Computed values

transition-state theory on r²SCAN+rVV10 predicts that the reaction Si-CH3 + H2S → Si-SH + CH4 of one molecule with one Si-CH3 bond in amorphous SiCN:H with a hydrogen content of 39 at.% (simulation cell Si$_{36}$N$_{22}$C$_{28}$H$_{54}$) (at one 1.87 Å bond picked for a low product, with the attacked Si bonded to 2 N and 2 C, and the leaving C to 3 H and 1 Si at angles of 109°, 110° and 114° to the bond) (remark: not checked against measurements; the glass is a bond-switching model; other bonds change too; no tunnelling or back reaction) has a log10 of the prefactor in s⁻¹ (including the zero-point term, 900 °C) of 13.5.